At the r2SCAN+rVV10 level, an I atom (bonded to Si, and to Si of the surface) of intact adsorbed SiH2I2 on bare Si0.5Ge0.5(100), with buckled dimers (p(2×2)) (coverage 0.82 per nm²) (remark: one random arrangement of the alloy; at best metastable, as a reacted form is lower) shows a d(I–Si) of 2.51 Å, an adsorbate–surface I–Si bond length of 2.84 Å and a vertical distance above the highest heavy atom of the adsorbate-free surface of 1.7 Å.